Computed values

## clean Ru(0001) vs. SiOCH modelled as methylated a-SiO2 with 2.8 Si-CH3/nm² and 1.4 OH/nm², initial uptake of bis(cyclopentadienyl)ruthenium after the inhibitor acetylacetone (enol) (100 Pa; a layer with a one-molecule gap in each cell wherever it stays), p_precursor = 10 Pa
transition-state theory on optB88-vdW//r2SCAN+rVV10 (no better than guessing on published processes) results
remark: r2SCAN+rVV10 missed its lab check on sticking probabilities; first steps on ideal surfaces, not a film's selectivity; one patch of a glass that a learned potential made; the slab may have a lower form; this approach missed its lab check on selectivity; uptake on Ru(0001) may be too high; uptake on SiOCH may be too low
orders of magnitude by which uptake on Ru(0001) is faster than on SiOCH at 150 °C: 19.0
orders of magnitude by which uptake on Ru(0001) is faster than on SiOCH at 250 °C: 15.0
orders of magnitude by which uptake on Ru(0001) is faster than on SiOCH at 350 °C: 12.2